Computed values

DD-PBE0 on HSE06 geometries predicts that an iron atom occupying a hafnium lattice site (Fe_Hf) in m-HfO2 (q = +1, S = 5/2, approximately C1 symmetry) has a spin population summed over all Fe atoms of 3.65 electrons, a spin population summed over all Hf atoms of 0.00 electrons and a spin population summed over all O atoms of 1.35 electrons.
DD-PBE0 on HSE06 geometries gives an iron atom occupying a gallium lattice site complexed with hydrogen in an interstitial position (Fe_Ga–H_i) in monoclinic Ga2O3 (q = +1, S = 5/2, 6-fold coordinated Ga site with a mean O–Ga distance of 2.00 Å, approximate Cs symmetry) a spin population summed over all Fe atoms of 4.31 electrons, a spin population summed over all Ga atoms of 0.03 electrons, a spin population summed over all H atoms of 0.00 electrons and a spin population summed over all O atoms of 0.66 electrons.
DD-PBE0 on HSE06 geometries predicts that an iron atom occupying a gallium lattice site (Fe_Ga) in ZnGaInO4 (P2/m, no. 10) (row-ordered Ga/Zn, charge state +1, S = 2, approximately Cs symmetry) has a spin population summed over all Fe atoms of 3.58 electrons, a spin population summed over all Ga atoms of 0.02 electrons, a spin population summed over all In atoms of 0.01 electrons, a spin population summed over all O atoms of 0.37 electrons and a spin population summed over all Zn atoms of 0.03 electrons.
HSE06 predicts that a substitutional tin atom complexed with iron in an interstitial position (Sn_Si–Fe_i) in Si-I (spin-3/2 center with charge +1 and roughly C_2v symmetry) has a spin population summed over all Fe atoms of 2.77 electrons, a spin population summed over all Si atoms of 0.18 electrons and a spin population summed over all Sn atoms of 0.04 electrons.
DD-PBE0 on HSE06 geometries gives an iron atom occupying a silicon lattice site (Fe_Si) in alpha-quartz SiO2 (q = -1, S = 5/2, approximately C2 symmetry) a spin population summed over all Fe atoms of 4.38 electrons, a spin population summed over all O atoms of 0.58 electrons and a spin population summed over all Si atoms of 0.05 electrons.
DD-PBE0 on HSE06 geometries predicts that Fe on Ga's site next to a vacancy of N in wurtzite GaN (P63mc) (charge +1, spin 5/2, about Cs symmetry) has a spin population summed over all Fe atoms of 4.00 electrons, a spin population summed over all Ga atoms of 0.25 electrons and a spin population summed over all N atoms of 0.74 electrons.
DD-PBE0 on HSE06 geometries predicts that an iron atom occupying a zirconium lattice site (Fe_Zr) in baddeleyite (ZrO2) (q = +2, S = 3, approximate C1 symmetry) has a spin population summed over all Fe atoms of 3.54 electrons, a spin population summed over all O atoms of 2.50 electrons and a spin population summed over all Zr atoms of -0.03 electrons.
r²SCAN on HSE06 geometries gives an iron atom occupying a tin lattice site (Fe_Sn) in cassiterite (SnO2) (charge -1, spin 5/2, about D2h symmetry) a spin population summed over all Fe atoms of 4.23 electrons, a spin population summed over all O atoms of 0.73 electrons and a spin population summed over all Sn atoms of 0.04 electrons.
HSE06 predicts that an iron atom occupying a hafnium lattice site (Fe_Hf) in ordered Hf0.5Zr0.5O2 (Pc, no. 7) (polar orthorhombic phase, Hf and Zr in alternate (001) planes, charge +2, spin 2, about C1 symmetry) (remark: a lower, rearranged state exists; the ground state is unsure) has a spin population summed over all Fe atoms of 2.78 electrons, a spin population summed over all Hf atoms of 0.00 electrons, a spin population summed over all O atoms of 1.21 electrons and a spin population summed over all Zr atoms of 0.01 electrons.
HSE06 predicts that an iron atom occupying a silicon lattice site (Fe_Si) in β-Si3N4 (P63/m, no. 176) (Q = -1, S = 5/2, point group ~Cs) has a spin population summed over all Fe atoms of 4.10 electrons, a spin population summed over all N atoms of 0.77 electrons and a spin population summed over all Si atoms of 0.13 electrons.